compound & space group & measured & functional & result \\
\hline
InS & C2/m, No. 12 & InS (Pnnm): density 5.18 g/cm³ & r²SCAN+rVV10 & distance to the convex hull 11 meV per atom; E_coh 3.56 eV atom⁻¹; ρ_calc 5.20 g cm⁻³ \\
Y4MgS5 & I4/m & - & DFT-r2SCAN & interband part of Im ε(ω) at a photon energy of 0.5 eV 48; interband part of Im ε(ω) at a photon energy of 0.75 eV 40; interband part of Im ε(ω) at a photon energy of 1 eV 20; interband part of Im ε(ω) at a photon energy of 1.25 eV 9.0; interband part of Im ε(ω) at a photon energy of 1.5 eV 5.6; interband part of Im ε(ω) at a photon energy of 2 eV 3.3 \\